When the reaction Si-H* + AlMe2Cl → Si-AlMeCl* + CH4 (ligand exchange on a hydrogen-ended surface) on dimerized silicon (100)-(2×1) with one Si–H bond per dimer atom (1.18 nm² supercell) is calculated with transition-state theory on rev-vdW-DF2//r2SCAN+rVV10 (remark: not checked against measurements), the log10 of the rate of crossing the barrier in s⁻¹ (from the gas at 1 Torr, per free site, 100 °C) is -7.0, the log10 of the rate of crossing the barrier in s⁻¹ (from the gas at 1 Torr, per free site, 200 °C) is -5.5, the log10 of the rate of crossing the barrier in s⁻¹ (from the gas at 1 Torr, per free site, 300 °C) is -4.4, the log10 of the rate of crossing the barrier in s⁻¹ (from the gas at 1 Torr, per free site, 400 °C) is -3.7, the log10 of the rate constant of crossing the barrier in s⁻¹ (from the adsorbed state, 100 °C) is -2.6 and the log10 of the rate constant of crossing the barrier in s⁻¹ (from the adsorbed state, 200 °C) is 0.5.
We ran transition-state theory on HSE06-D3(BJ)//r2SCAN+rVV10 on the reaction SiCl4(g) → SiCl3* + Cl* (dissociative adsorption; SiCl3 goes to the Ge atom and Cl to the Si atom) at the two atoms of one dimer (bare Si and bare Ge) on 2×1-reconstructed Si(001), otherwise H-terminated (2.36 nm² surface cell) (remark: r2SCAN+rVV10 missed its lab check on barriers) and found that its log10 of the rate of crossing the barrier in s⁻¹ (from the gas at 1 Torr, per free site, 400 °C) is 2.4, its log10 of the rate of crossing the barrier in s⁻¹ (from the gas at 1 Torr, per free site, 600 °C) is 2.3, its log10 of the rate of crossing the barrier in s⁻¹ (from the gas at 1 Torr, per free site, 800 °C) is 2.2, its log10 of the rate of crossing the barrier in s⁻¹ (from the gas at 1 Torr, per free site, 1000 °C) is 2.2, its log10 of the rate constant of crossing the barrier in s⁻¹ (from the adsorbed state, 400 °C) is 9.3 and its log10 of the rate constant of crossing the barrier in s⁻¹ (from the adsorbed state, 600 °C) is 9.9.
When the etch step (*O)3Si(CH3) + HCl(g) → (*O)2SiCl(CH3) + *OH (HCl breaking the Si-O back bond) on hydroxylated α-cristobalite SiO2(101) (4.9 OH/nm², single silanols) (1.63 nm² surface cell) is calculated with transition-state theory on rev-vdW-DF2//r2SCAN+rVV10 (remark: r2SCAN+rVV10 missed its lab check on barriers), the log10 of the rate of crossing the barrier in s⁻¹ (from the gas at 1 Torr, per free site, 25 °C) is -20.9, the log10 of the rate of crossing the barrier in s⁻¹ (from the gas at 1 Torr, per free site, 250 °C) is -11.0, the log10 of the rate of crossing the barrier in s⁻¹ (from the gas at 1 Torr, per free site, 600 °C) is -5.7, the log10 of the rate constant of crossing the barrier in s⁻¹ (from the adsorbed state, 25 °C) is -18.1, the log10 of the rate constant of crossing the barrier in s⁻¹ (from the adsorbed state, 250 °C) is -5.3 and the log10 of the rate constant of crossing the barrier in s⁻¹ (from the adsorbed state, 600 °C) is 1.5.